First-principles data

formula  space group  system  functional  remark  height of the crossing point above the initial-state minimum in the configuration coordinate diagram, hole capture at q = 0 [eV]
monoclinic HfO2  P2_1/c, #14  (H_i + H_i) complex, net magnetization 1 μB (q = +1), 0 μB (q = 0), metastable geometry for q = +1  r²SCAN  one charge is never the lowest (negative U); one vibration describes it poorly; the host also self-traps holes; from an extrapolated curve; such barriers missed their lab check, and real ones can be far lower  0.41